DFT results

Si0.5Ge0.5(100), with OH on each dimer's Si and H on its Ge, on alternate sides of the row, reaction O-H* + SiMe3(NMe2) → O-SiMe3* + HNMe2 (SiMe3(NMe2) = (dimethylamino)trimethylsilane), 1.22 nm² cell by rev-vdW-DF2//r²SCAN+rVV10 (remark: r2SCAN+rVV10 missed its lab check on barriers; one random arrangement of the alloy) -> barrier height measured from the adsorbed state 0.48 eV, transition-state energy relative to the separated reactants -0.35 eV